[HSE06] zinc-blende silicon carbide, Y incorporated on the Si sublattice, defect charge of -1 (remark: from a small supercell, whose images affect the defect strongly): on-site force constant of Y (in any direction) = 22.4 eV/Å²
[r2SCAN] monoclinic gallium oxide, Y incorporated on the Ga sublattice, octahedral Ga site, neutral charge state: on-site force constant of Y (softest direction) = 14.3 eV/Å², on-site force constant of Y (intermediate direction) = 20.3 eV/Å², on-site force constant of Y (stiffest direction) = 23.8 eV/Å²
[HSE06] bixbyite In2O3 (Ia-3), Y on In's site, C2-symmetric In site, neutral: on-site force constant of Y (softest direction) = 14.4 eV/Å², on-site force constant of Y (intermediate direction) = 17.4 eV/Å², on-site force constant of Y (stiffest direction) = 19.1 eV/Å²
[r2SCAN] zinc-blende boron arsenide, Y incorporated on the B sublattice, neutral charge state, relaxed off-site Y, interstitial-vacancy-like configuration: on-site force constant of Y (softest direction) = 7.3 eV/Å², on-site force constant of Y (intermediate direction) = 23.8 eV/Å², on-site force constant of Y (stiffest direction) = 23.8 eV/Å²